First-principles data

- MoNb2Zr3N6 (P-6m2), oxygen replacing nitrogen (O_{N}) (site 2 of 3), O doping level: 16.7%: r2SCAN lattice parameter along the a axis 3.027 Å, unit-cell parameter c 17.00 Å, average distance from the dopant site to its 6 nearest neighbors 2.311 Å, change in cell volume per atom 0.584 %
- In7NP6 (Cm), sulfur replacing phosphorus (S_{P}) (site 3 of 3), 1/12 substitution: r2SCAN lattice parameter along the a axis 7.084 Å, b 28.64 Å, unit-cell parameter c 4.104 Å, average distance from the dopant site to its 4 nearest neighbors 2.656 Å, change in cell volume per atom 0.815 %
- Cu2Ba2SSe2 (C2/m): HSE06 lattice parameter along the a axis 12.39 Å, b 4.204 Å, unit-cell parameter c 7.770 Å
- Pd13Pt2 (P-1): r2SCAN lattice parameter along the a axis 6.183 Å, b 6.185 Å, unit-cell parameter c 6.763 Å
- Al4CuCo2Ru (P4/mmm): r2SCAN lattice parameter along the a axis 4.111 Å, unit-cell parameter c 5.775 Å
- RuIr3Co3 (P63/m), Fe substituting for Ru, 1 in 4: PBEsol lattice parameter along the a axis 6.904 Å, unit-cell parameter c 4.186 Å, average distance from the dopant site to its 12 nearest neighbors 2.563 Å, change in cell volume per atom -0.596 %
- ordered Mg0.25Zn0.75Se0.75Te0.25 (P3m1): r2SCAN lattice parameter along the a axis 4.135 Å, unit-cell parameter c 13.55 Å
- ordered In0.5Ga0.5As0.375Sb0.625 (Cm): r2SCAN lattice parameter along the a axis 17.43 Å, b 8.723 Å, unit-cell parameter c 6.199 Å, conventional unit cell angle β 90.01 deg
- GST124 (GeSb2Te4) (R3m): r2SCAN+rVV10 lattice parameter along the a axis 4.248 Å, unit-cell parameter c 42.01 Å, ρ 6.272 g/cm^3, avg. NN distance rNN 2.970 Å, average spacing between adjacent layers 14.00 Å [expt.: GeSb2Te4 (stable, layered, R-3m): density 6.467 g/cm³ (calculated from lattice parameters)]
- Hf2CSi (P63/mmc), germanium replacing silicon (Ge_{Si}), 1/8 substitution: r2SCAN lattice parameter along the a axis 3.277 Å, unit-cell parameter c 13.33 Å, average distance from the dopant site to its 6 nearest neighbors 2.817 Å, change in cell volume per atom 0.301 %
- 2H-TaSe2 (P63/mmc), As substituting for Ta, 1 in 8: rVV10 lattice parameter along the a axis 3.529 Å, unit-cell parameter c 13.06 Å, average distance from the dopant site to its 6 nearest neighbors 2.729 Å, change in cell volume per atom 1.667 %
- Al2NiMn (P4/mmm): PBEsol lattice parameter along the a axis 2.781 Å, unit-cell parameter c 6.297 Å, ρ 5.716 g/cm^3, avg. NN distance rNN 2.498 Å, average nearest-neighbor distance around Mn (CN = 12) 2.635 Å
- Al2GaTe3 (C2/m): r2SCAN+D3(BJ) lattice parameter along the a axis 17.88 Å, b 4.085 Å, unit-cell parameter c 10.67 Å, ρ 4.486 g/cm^3, avg. NN distance rNN 2.574 Å, conventional unit cell angle β 105.6 deg
- InZr4Ge (P4/mcc), cadmium replacing indium (Cd_{In}), Cd doping level: 25%: r2SCAN lattice parameter along the a axis 6.805 Å, unit-cell parameter c 5.551 Å, average distance from the dopant site to its 10 nearest neighbors 2.967 Å, change in cell volume per atom -0.216 %
- NbMo3 (P4/mmm): r2SCAN lattice parameter along the a axis 4.502 Å, unit-cell parameter c 3.185 Å
- NiNaO6I (P312): HSE06 lattice parameter along the a axis 4.914 Å, unit-cell parameter c 5.280 Å, ρ 4.581 g/cm^3, avg. NN distance rNN 1.922 Å, min. internuclear distance 1.856 Å [expt.: a = 4.962, c = 5.148 Å (trigonal, powder diffraction)]
- chalcopyrite copper indium sulfide, rhodium replacing indium (Rh_{In}), 1/8 substitution: r2SCAN lattice parameter along the a axis 5.526 Å, unit-cell parameter c 10.86 Å, average distance from the dopant site to its 4 nearest neighbors 2.313 Å, change in cell volume per atom -2.264 %
- ZnAuPd2 (P4/mmm), mercury replacing gold (Hg_{Au}), 1/8 substitution: r2SCAN lattice parameter along the a axis 2.959 Å, unit-cell parameter c 6.909 Å, average distance from the dopant site to its 12 nearest neighbors 2.894 Å, change in cell volume per atom 0.482 %
- RaMoF6 (R-3m), S substituting for F, 1 in 18: r2SCAN (remark: doubtful: the cells may differ in a second way, such as a distortion that only some of them made, so their differences needn't come from the stated change) lattice parameter along the a axis 7.873 Å, unit-cell parameter c 7.578 Å, average distance from the dopant site to its nearest neighbor 2.110 Å, change in cell volume per atom 4.843 %
- AlCu2Ni (P4/mmm), mercury replacing aluminum (Hg_{Al}), 1/8 substitution: r2SCAN lattice parameter along the a axis 3.558 Å, unit-cell parameter c 3.744 Å, average distance from the dopant site to its 12 nearest neighbors 2.635 Å, change in cell volume per atom 2.000 %
- PtSi4P4 (P1): r2SCAN lattice parameter along the a axis 5.107 Å, b 5.940 Å, unit-cell parameter c 6.144 Å
- Zr3Mg (P4/mmm), hafnium replacing zirconium (Hf_{Zr}) (next to 12 Zr), 1/27 substitution: r2SCAN lattice parameter along the a axis 3.156 Å, unit-cell parameter c 9.271 Å, average distance from the dopant site to its 12 nearest neighbors 3.152 Å, change in cell volume per atom -0.126 %
- SnCoTi (Pnma): r2SCAN lattice parameter along the a axis 8.313 Å, b 4.097 Å, unit-cell parameter c 5.930 Å, ρ 7.416 g/cm^3, avg. NN distance rNN 2.525 Å, min. internuclear distance 2.503 Å
- Au5Sc (P-62m): r2SCAN lattice parameter along the a axis 5.037 Å, unit-cell parameter c 4.883 Å, ρ 15.94 g/cm^3, avg. NN distance rNN 2.882 Å, min. internuclear distance 2.855 Å